{"compound": "HfY in contact with a-ZrO2", "method": "r²SCAN", "remark": "a learned potential made the glass; this method failed a lab check: effective work function on HfO₂", "EWF [eV]": 3.64}
{"compound": "RuW in contact with a-SiO2", "method": "r²SCAN", "remark": "a learned potential made the glass", "EWF [eV]": 4.11, "vacuum WF of the gate electrode with the dielectric removed [eV]": 4.33, "W_sep (unrelaxed) [J m⁻²]": 1.16}
{"compound": "PtTi in contact with a-Al2O3", "method": "r²SCAN", "remark": "a learned potential made the glass; this method failed a lab check: effective work function on HfO₂", "EWF [eV]": 3.98}
{"compound": "SbTa in contact with a-Al2O3", "method": "r²SCAN", "remark": "a learned potential made the glass; this method failed a lab check: effective work function on HfO₂", "EWF [eV]": 4.70}